Computed values

Within HSE06@PBE, a freestanding sheet of Ga6Te3Se2S (under an in-plane biaxial strain of +2%) is found to have a theoretical smallest direct gap of 2.004 eV.

trigonal Ga3AlP3As (#156) was studied in LDA (remark: doubtful: it includes the strain energy of another functional's geometry), where its energy of formation equals -0.4 eV/atom.

HfZrO4 (I41/a) was studied in PBE, where its theoretical band gap equals 4.3 eV.

In2AsSb (P-4m2) was studied in PBE, where its lattice constant a equals 4.540 Å, its lattice constant c equals 6.407 Å, its density equals 5.360 g/cm³ and its mean distance to the nearest neighbour equals 2.749 Å.

rhombohedral NaBiS2 (#166) was studied in revPBE, where its mean electron mass equals 0.25 m_e.

tetragonal K2AgBiSb2 (#115) was studied in PBEsol, where its lattice constant a equals 4.905 Å, its lattice constant c equals 8.235 Å, its density equals 5.352 g/cm³ and its mean distance to the nearest neighbour equals 3.231 Å.

Within PBE, monoclinic ordered Sn0.125Ge0.125Si0.75 (#8) (ordered, space group Cm, 50% unlike pairs) is found to have a theoretical band gap of 0.2 eV.

Within PBE, Hg4SSe3 (Cm) (on the lattice of Cd4SSe3) is found to have a mean distance to the nearest neighbour of 2.631 Å and a mean distance from the Hg site to its 4 nearest neighbours of 2.658 Å.

Au3CuNi2Sn2 (Amm2) (-2.4% uniaxial strain along [100]) was studied in PBEsol, where its density of states within about 0.2 eV of the Fermi level equals 0.476 states/eV per atom, its energy relative to the unstrained cell equals 2.360 meV/atom and its uniaxial stress, positive in tension equals -2.014 GPa.

Within LDA, Ga2PN (P-4m2) (P-4m2 order) is found to have a volume of 15 Å³/atom.

Within PBEsol, α-LiAlO2 (R-3m) (-1.2% biaxial strain in the (0001) plane) is found to have a lowest optical phonon at the zone centre (negative if imaginary) of 268.5 cm⁻¹ and a mean electronic relative permittivity of 3.095.

rhombohedral TiSiC2 (#160) was studied in PBEsol, where its lowest optical phonon at the zone centre (negative if imaginary) equals 164.2 cm⁻¹, its mean electronic relative permittivity equals 13.28 and its long-wavelength refractive index (mean over directions) equals 3.644.

Ru3Ni (P-6m2) (+1% biaxial strain in the (0001) plane) was studied in WC, where its volume equals 13 Å³/atom.

Within r2SCAN, triclinic AgNbOH3 (#2) (remark: doubtful: it includes the strain energy of another functional's geometry) is found to have an energy of formation of -0.4 eV/atom.

Within PBE, tetragonal RbCuTe (#129) (+1% (001) biaxial strain) is found to have a volume of 31 Å³/atom.

monoclinic TaNb2VO10 (#6) (under uniaxial strain of +1.5% in the [100] direction, other dimensions fixed) was studied in PBE+D3(BJ), where its hole mass (harmonic mean over directions) equals 2.103 m_e, its energy relative to the unstrained cell equals 1.296 meV/atom and its uniaxial stress, positive in tension equals 2.666 GPa.

tetragonal Cu2PF (#115) was studied in PET-MAD-S 1.6 (machine-learned potential), where its lowest optical phonon at the zone centre (negative if imaginary) equals -80.49 cm⁻¹.

Within PBE, orthorhombic In3GaTe2Se2 (#22) (-1.5% (010) biaxial strain) is found to have a longest distance from In to its first shell of neighbours of 3.502 Å and a strain normal to the (010) plane of 0.992 %.

Within r2SCAN, In5SbAs4 (R3m) is found to have a density of 5.547 g/cm³, a mean distance to the nearest neighbour of 2.660 Å, a lattice constant a of 4.383 Å, a lattice constant c of 53.75 Å and a mean distance from the Sb site to its 4 nearest neighbours of 2.777 Å.

monoclinic VPdTe2S2 (#10) was studied in PBEsol, where its theoretical band gap equals 0.0 eV.

Within PET-OMAD-S (machine-learned potential), tetragonal TiSF2 (#123) (at the lattice parameters of HfSF2) is found to have an elastic constant C44 of 33.18 GPa, a Poisson's ratio (Hill average) of 0.162, a longitudinal speed of sound in a polycrystal of 6.377 km/s, a transverse speed of sound in a polycrystal of 4.049 km/s and an elastic Debye temperature of 485.2 K.

Within HSE06@PBE, trigonal ordered W0.5Mo0.5Te2 (#164) is found to have a theoretical smallest direct gap of 1.453 eV.

Within r2SCAN+D4, Al3BN4 (P-43m) is found to have a lowest optical phonon at the zone centre (negative if imaginary) of 352.0 cm⁻¹ and a mean electronic relative permittivity of 4.478.

tetragonal HfZrGe2O8 (#82) (+2% (100) biaxial strain) was studied in HSE06@PBE, where its theoretical band gap equals 5.5 eV.

Within PBEsol, Bi3Sb (Pm) (+1.5% uniaxial strain along [001]) is found to have a theoretical band gap of 0.0 eV.

Within r2SCAN, orthorhombic TiW2NbSi4 (#25) is found to have a volume of 15 Å³/atom.

WTiS3Se (P3m1) (on the lattice of WZrS3Se) was studied in rev-vdW-DF2, where its mean distance to the nearest neighbour equals 2.473 Å and its mean distance from the Ti site to its 6 nearest neighbours equals 2.446 Å.

Within PBE, TiNbO4 (Cmmm) is found to have a lowest optical phonon at the zone centre (negative if imaginary) of 117.4 cm⁻¹.

Within PBEsol+D3, InGaS2 (P-3m1) is found to have a volume of 23 Å³/atom.

monoclinic WMo2S4Se2 (#8) was studied in PBE+D3(BJ), where its shortest distance from Mo to its first shell of neighbours equals 2.393 Å and its longest distance from Mo to its first shell of neighbours equals 2.538 Å.

L10 PdZn (P4/mmm) was studied in LDA, where its density of states within about 0.2 eV of the Fermi level equals 0.204 states/eV per atom and its mean Fermi velocity equals 11.69 10⁵ m/s.

Within PBEsol, tetragonal Ta2WRu (#123) (under uniaxial strain of +3% in the [110] direction, other dimensions fixed) (remark: without LO-TO splitting) is found to have a top optical phonon of 204 cm-1.